Within HSE06 hybrid DFT, the Si_Al defect in AlCuSeS (space group I2₁2₁2₁) is found to have a transition level above valence band (+1/-1) of 2.05 eV and a transition level below conduction band (+1/-1) of 0.57 eV.

Ti_Hf–La_Zr in ordered Hf₀.₅Zr₀.₅O₂ (space group Pc) (an ordered alloy) was studied in HSE06 hybrid DFT, where its binding energy (positive if they attract) (Fermi level at mid-gap) equals 0.24 eV, its binding energy (positive if they attract) (Fermi level at the conduction band's bottom) equals -0.17 eV and its binding energy (positive if they attract) (between neutral defects) equals 0.37 eV.